Simulation summary

At the SevenNet-l3i5 (machine-learned potential) level, Mg3O5Si (space group P4/nmm) shows a GH of 72.76 GPa, a Young's modulus E in the Hill approximation of 185.2 GPa, an elastic stiffness c11 of 245.0 GPa, an elastic stiffness c12 of 59.88 GPa, an elastic stiffness c13 of 104.6 GPa and an elastic stiffness c33 of 196.6 GPa. According to PBEsol, intermetallic La2Mg5Cd3 (space group C222) has a formation enthalpy of -0.09 eV/atom. According to LDA, intermetallic Li2Sn5 (space group P4/mbm) (remark: doubtful) has an electronic density of states near the Fermi level (within about 0.4 eV) of 0.323 states/eV per atom. At the LDA level, a neutral vacant S site (Va_S) (next to 3 Mo) in MoS2Se2W (space group P3m1) (24-atom supercell, referenced to the pure elements) (remark: doubtful: it includes the strain energy of another functional's geometry) shows a formation energy of 3.73 eV. At the rev-vdW-DF2 level, a 2D sheet of SnMgO2 (tin magnesium oxide) (space group Aem2) (2 ML) (remark: doubtful) shows a hole eff. mass (directional harmonic avg.) of 1.110 m_e. At the r2SCAN level, a (100) slab of TiMoC (titanium molybdenum carbide) (space group I-4m2) (8.5 Å slab) shows a surface formation energy of 2.25 J m⁻². At the PBEsol level, NaTl-type lithium aluminide shows an electronic density of states near the Fermi level (within about 0.4 eV) of 0.183 states/eV per atom. At the PBEsol level, CdHgSTe (space group R3m) shows a unit-cell parameter a of 4.364 Å and a length of lattice vector c of 21.48 Å. At the WC level, a (11-20) slab of CdCrSe2 (cadmium chromium selenide) (space group R3m) (4.2 Å slab) (remark: doubtful: it includes the strain energy of another functional's geometry) shows a surface formation energy of 0.36 J m⁻². At the PBE level, a (100) slab of GePdPtSi (space group Pmn2_1) (5.4 Å slab) shows a work function φ of 4.61 eV. According to PBE0, a neutral Ga-on-In antisite in In2GaAlO6 (space group P-6m2) (30-atom cell) has a theoretical largest eigenvalue gap in the neighborhood of the Fermi level of 4.186 eV and a theoretical occupied-unoccupied gap of 4.186 eV. At the PBE level, a (010) slab of YScIn2N4 (yttrium scandium indium nitride) (space group Cm) (5.0 Å slab) shows a theoretical VBM–CBM gap of 0.00 eV. At the HSEsol level, substitutional Se on the Br site (Se_Br) (site 1 of 2) in BrCuHgS (space group Pmma) (12.5% Se substitution) shows a theoretical largest eigenvalue gap in the neighborhood of the Fermi level of 0.877 eV, a theoretical occupied-unoccupied gap of 0.294 eV, a total spin magnetic moment of the cell of 1 μB and a maximum local spin moment of 0.226 μB. According to PBE, Bi2RuFeO6 (bismuth ruthenium iron oxide) (space group R3) (remark: not the ground state) has a unit-cell parameter a of 5.663 Å and a length of lattice vector c of 13.86 Å. According to PBE, a neutral H interstitial in Al (space group Fm-3m) (27-atom cell) (remark: doubtful) has an electronic density of states near the Fermi level (within about 0.4 eV) of 0.420 states/eV per atom. At the rigid-ion Morse (force field) level, BaSr2Co3O6 (space group C2) shows an isotropic aggregate VS of 2.206 km/s and a θD^el of 292.5 K. At the HSE06 level, GeN8Si4Sn (space group Pm) shows a theoretical largest eigenvalue gap in the neighborhood of the Fermi level of 4.253 eV and a theoretical occupied-unoccupied gap of 4.253 eV. According to PBEsol, Mg6Sb2PAs (space group C2/m) has a volume of 25.2 Å3/atom. At the PBE0@PBE level, the (010) surface of LiInSe2 (space group Pna21) (8.6 Å film) shows a theoretical lowest direct bandgap of 3.415 eV. When bulk LiInSe2 (Pna21) is measured, the band gap is 2.86 eV. At the rev-vdW-DF2 level, SeTeW (space group P-3m1) shows a volume of 23.0 Å3/atom. According to PET-MAD-S 1.6+D3(BJ) (machine-learned potential), HfPtS2Se2 (space group Pm) has a formation enthalpy of -1.02 eV/atom. At the PBEsol level, a (100) slab of VMoC (vanadium molybdenum carbide) (space group I-4m2) (6.2 Å slab) shows a mean nearest-neighbor separation of 2.008 Å, a distance between the top and bottom atomic planes of the slab of 4.421 Å and a shortest interatomic distance d_min of 1.928 Å. According to r2SCAN, a (11-20) slab of Sc3AlN4 (scandium aluminum nitride) (space group R-3m) (4.7 Å slab) (remark: doubtful: it includes the strain energy of another functional's geometry) has a surface formation energy of 3.17 J m⁻². According to PET-OMat-S+D3(BJ) (machine-learned potential), substitutional Ba on the Lu site (Ba_Lu) in LuYO3 (lutetium yttrium oxide) (space group P3m1) (+1% (0001) epitaxial strain, dopant fraction 1/6) has a ΔE_sub of 5.20 eV.